Calculated properties

compound  space group  system  theory  CBM depth below vacuum [eV]
copper hydroxyfluoride  P21/c, #14  (010)-oriented surface, terminated by OH over CuF, from the bulk band edges  HSE06  3.46
stibnite-type bismuth sulfide  -  (100)-oriented surface, terminated by S over Bi, from the bulk band edges  HSE06  4.05